DFT results

Compound, Symmetry, Case, Method, Remark, σ/σ_bulk (same constant τ)
RuAl (ruthenium aluminide), Pm-3m, "free-standing (111) slab, 0.43 nm thick,, 5-atomic-layer slab, Al termination on both surfaces, 300 K, current ∥ [10-1]", PBEsol on rescaled r2SCAN geometries, not checked against measurements; functionals differ widely on its moments, 0.308